Sr-hardystonite (Sr<sub>2</sub>ZnSi<sub>2</sub>O<sub>7</sub>), Li-for-Zn substitution by r²SCAN with HSE06 band edges (remark: further charges may be stable) => number of unpaired electrons per defect of charge 0 1, number of unpaired electrons per defect of charge -1 0.00
Mg<sub>2</sub>GeO<sub>4</sub> in Fd-3m, Cl-for-O substitution by r²SCAN with HSE06 band edges => number of unpaired electrons per defect of charge +1 0.00, number of unpaired electrons per defect of charge 0 1, number of unpaired electrons per defect of charge -1 0.00
MgPt<sub>3</sub>O<sub>6</sub> in Cmmm, N-for-O substitution, lattice site 8p, (x, y, z) = (0.21, 0.37, 0) by r²SCAN with HSE06 band edges => number of unpaired electrons per defect of charge 0 1, number of unpaired electrons per defect of charge -1 0.00
YAg<sub>2</sub>GaS<sub>4</sub> in P1, Ga vacancy, Wyckoff position 1a (0.43, 0.55, 0.52) by r²SCAN with HSE06 band edges (remark: further charges may be stable) => number of unpaired electrons per defect of charge +1 0.00, number of unpaired electrons per defect of charge -1 0.00, number of unpaired electrons per defect of charge -2 1, number of unpaired electrons per defect of charge -3 0.00